## NaV2O4 [C2/c]
r2SCAN+U results
remark: the magnetic order is undecided
largest site-resolved magnetic moment: 1.17 μ_B
volume magnetization μ_0M: 0.42 T
energy of the lowest non-ferromagnetic order relative to the ferromagnetic state: 0.0 meV per magnetic atom